In2Po (P-3m1); r²SCAN+rVV10; density: 7.66 g/cm3; energy relative to competing phases: 28 meV atom⁻¹; cohesive energy per atom: 2.75 eV/atom; total DOS at the Fermi energy: 0.31 per eV per atom
LiIrS2 (Pnma); r²SCAN; formation energy from the elements: -0.84 eV/atom
Hf2Nb4Ag (I4/mmm); r²SCAN; mean atomic volume: 19.0 A^3/atom
LiTiPt2 (Fm-3m); r²SCAN; density: 12.91 g/cm3; energy relative to competing phases: 41 meV atom⁻¹; cohesive energy per atom: 5.28 eV/atom; total DOS at the Fermi energy: 0.63 per eV per atom
BPd6Y2 (P4/mmm); r²SCAN; rms electron velocity at the Fermi level: 3.79 10⁵ m/s; intermediate-to-minimum plasma frequency ratio: 1.9
GeS3Sc (R-3); LDA; formation energy from the elements: -1.11 eV/atom
BCuS2 (I-42d); r²SCAN+rVV10; density: 4.12 g/cm3; energy relative to competing phases: -23 meV atom⁻¹; cohesive energy per atom: 4.61 eV/atom
CsP2Re2 (I4/mmm); r²SCAN+rVV10, for the best-conducting or the mean polarisation; lowest plasmon energy for the electric field along the most conductive direction or averaged over directions: 10.27 eV